First-principles data

A neutral Nb-on-Mo antisite defect (NbMo) (site 1 of 2) in NbWMo2S8 [Pmm2] (24-site supercell, all Δμ = 0 relative to the elemental phases) was studied in PBE+D3(BJ), where its formation energy equals -0.4 eV.